Simulation summary

We ran r2SCAN on orthorhombic Cr2GaGe (Pmm2) and found that its net spin moment is 0.02 μ_B/atom.

When orthorhombic AlRhZrO5 (Pca21) is calculated with r2SCAN, the net spin moment is 0.00 μ_B/atom.

We ran HSE06 on trigonal PdAs2O6 (P-31m) and found that its net spin moment is 0.00 μ_B/atom.

When orthorhombic Sr5P2O2 (Pmn21) is calculated with r2SCAN, the net spin moment is 0.00 μ_B/atom.

We ran r2SCAN+rVV10 on monoclinic SnC (P21/m) and found that its net spin moment is 0.01 μ_B/atom.

When tetragonal Cu2Mn4WTe8 (P-42m) is calculated with r2SCAN+rVV10, the net spin moment is 0.00 μ_B/atom.

When PtO(SeO4) (P21/c) is calculated with r2SCAN+rVV10, the net spin moment is 0.00 μ_B/atom.

When rhombohedral CoHfS3 (R-3) is calculated with r2SCAN+rVV10, the net spin moment is 0.00 μ_B/atom.